Computed values

CdSiBi2 (I-42d, tetragonal), ε_[100] = +2%, uniaxial by optPBE-vdW → energy relative to the unstrained cell 1.151 meV/atom, uniaxial stress, positive in tension 0.549 GPa
Zn4S2SeTe (Pm), +1.6% uniaxial strain along [100] by PBEsol → energy relative to the unstrained cell 1.897 meV/atom, uniaxial stress, positive in tension 1.732 GPa